RPBE//rev-vdW-DF2 gives the reaction MoCpN(CO)* → MoCp(CO)* + N* on Mo(110) (remark: the top lies below the separated reactants or products) an activation barrier from the adsorbed reactant of 0.80 eV.
r2SCAN+rVV10//rev-vdW-DF2 predicts that the reaction Ru(dmbd)(CO)3* → Ru(CH3C(CH)C(CH2)CH3)(CO)3* + H* on Ru(0001) precovered with 7.5 O per nm² (1.59 nm² cell, dmbd: 2,3-dimethylbutadiene) (remark: the same calculation in rev-vdW-DF2 missed its lab check on clean surfaces' barriers; an adsorbed state may be short-lived) has an activation barrier from the adsorbed reactant of 1.07 eV.